Calculated properties

Task: estimate the DFT-PBEsol result for the rhombohedral Ga2Al3As2Sb3 (11-20) surface [No. 160] (film thickness 4.2 Å).
Answer: E_vac − E_VBM 5.20 eV

Q: What does DFT (LDA) give for the tetragonal BeCN2 (110) surface [No. 122] (film thickness 13.6 Å)?
A: The E_vac − E_VBM is 6.61 eV.